First-principles data

When Zn2SiO4 (willemite, R-3) is measured, the band gap is 5.4 eV.
Q: What does DFT (r2SCAN) give for Zn2SiO4 [I-42m]?
A: The calculated band gap is 3.29 eV.

Q: What does r2SCAN+rVV10 with HSE06 band edges give for a cubic Na2S (110)/orthorhombic SnS (100) heterostructure, coincidence cell 2?
A: The valence offset (film less substrate) is -1.54 eV and the conduction offset (film less substrate) is 0.820 eV.

Task: estimate the r2SCAN+rVV10 result for Fm-3m NaBr(100) on Fd-3m C(110), fit 4.
Answer: shortest distance across 3.26 Å

Task: estimate the dielectric-dependent PBE0 result for a-Si0.9P0.1O2.05 on top of GaN (remark: a learned potential made the glass).
Answer: calculated insulator gap 9.72 eV

When Ta2N (P63/mmc) is measured, the cohesive energy is 7.98 eV per atom (atomization enthalpy at 298 K, thermochemical cycle). When Ta2N (hexagonal, P63/mmc) is measured, the density is 15.86 g/cm³ (theoretical density).
Q: What does DFT (r2SCAN) give for Ta2N [P-3m1] (no spin)?
A: The density is 15.58 g/cm³, the cohesive energy is 7.81 eV/atom and the states at Fermi level is 0.375 per eV per atom.

Measurements on Ni on TiO2 find a work of adhesion of 1.76 J/m² (liquid metal, sessile drop).
Q: What does r2SCAN+rVV10 give for Ni (001) bonded to anatase-structured TiO2 (101) (remark: this method failed a lab check: a work of adhesion's change between two substrates)?
A: The work of separation is 1.44 J/m², the work of adhesion (at most twice the metal's surface energy) is 1.44 J/m² and the contact angle is 120 degrees.

Experimentally, Pt2Si (I4/mmm) has a formation enthalpy of -213 kJ/mol (298 K).
Task: estimate the DFT (r2SCAN) result for diplatinum silicide (Pt2Si) [P-62m, no. 189].
Answer: formation energy -0.65 eV/atom

Task: estimate the r2SCAN+rVV10 result for rhombohedral Al2O3 (0001) on cubic AlAs (110), coincidence cell 2.
Answer: work of separation 1.09 J/m², shortest distance across 1.71 Å and interface dipole -1.19 eV

Q: What does r2SCAN+rVV10 give for CsCl-type HoHg (111) on hexagonal AlN (10-10), coincidence cell 2 (remark: this method failed a lab check: work of separation)?
A: The work of separation is 2.21 J/m².

Q: What does r2SCAN+rVV10 give for the Cd (10-10)–PdSe2 monolayer interface?
A: The change of vacuum level on adding the sheet is 0.420 eV.

As measured, Pt on ZnO has a Schottky barrier for electrons of 0.75 eV (300 K, vacuum cleaved, photoresponse).
Q: What does r2SCAN+rVV10 with HSE06 band edges give for the fcc Pt (100)/hexagonal ZnO (10-10) interface (remark: this method failed a lab check: a barrier's change between two metals on one substrate)?
A: The electron barrier is 0.640 eV and the hole barrier is 1.88 eV.

Task: estimate the r2SCAN+rVV10 result for the PdBi2–α-In2Se3 monolayer (tetrahedral In down) interface.
Answer: unrelaxed work of separation 0.321 J/m², spacing 3.37 Å, work function of the contact 3.83 eV and change of vacuum level on adding the sheet 1.67 eV

Task: estimate the HSE06 + spin-orbit coupling result for the GaAs1−xSbx (x = 0.625)–InxAl1−xAs (x = 0.1875) heterointerface on InP(001).
Answer: electron barrier from the first layer into the second 0.206 eV, hole barrier from the first layer into the second 0.899 eV, calculated first layer's gap 0.648 eV and calculated second layer's gap 1.75 eV

Task: estimate the DFT (r2SCAN) result for BeGe2Ti6 [P-62m, no. 189].
Answer: formation energy -0.48 eV/atom

Q: What does DFT (r2SCAN) give for CaCu2O4 [I41/a]?
A: The net magnetic moment is 0.00 μB/atom.

Q: What does DFT (PBEsol) give for PTi3 [Cmcm, no. 63]?
A: The volume is 15.0 Å³/atom.